DFT results

compound	space group	method	shear modulus [GPa]	Young's modulus [GPa]
Hf2(CN2)N2	P-3m1	r2SCAN meta-GGA	31	89
Si16S31	No. 1	r2SCAN+rVV10	22	53
CsCl-type ScCo	-	r2SCAN meta-GGA	67	165
Rh3Nb4O14	P42/mnm	r2SCAN meta-GGA	90	240
ZrSnO4	No. 13	r2SCAN meta-GGA	79.3	208
BaRuGe	No. 129	r2SCAN+rVV10	21	52
HfTa2Fe2CuInSb2	No. 44	r2SCAN meta-GGA	85	215
MnIrSe	No. 216	r2SCAN meta-GGA	22	62
Ba3H2Si2O6	No. 31	r2SCAN+rVV10	12	32
GeAs2O7	P21	r2SCAN+rVV10	37	96
SrAcS2	No. 166	r2SCAN meta-GGA	37	92
La3Y2Hf5N10	No. 12	DFT (PBEsol)	139	341
La2WO6	No. 19	r2SCAN meta-GGA	47	125
KS9	No. 15	r2SCAN+rVV10	5	14
AcSi2	No. 191	DFT (PBEsol)	25	67
Li2CrO4	No. 227	r2SCAN meta-GGA	43	110
HfMo6S14I4Br2Cl6	No. 12	r2SCAN+rVV10	9	25
Ti6Al2O	Fm-3m	r2SCAN meta-GGA	63	165
Hf19Os25Ga11	Fmm2	r2SCAN meta-GGA	131	330
CaPbTe2	No. 141	r2SCAN+rVV10	25	64
Mo5SiAs2	No. 140	r2SCAN meta-GGA	82	219
Tl2TiF6	No. 166	r2SCAN meta-GGA	7	19
CsY12Bi9Te6	No. 162	r2SCAN+rVV10	12	30
MgAl2GeAs4	No. 31	r2SCAN+rVV10	35	90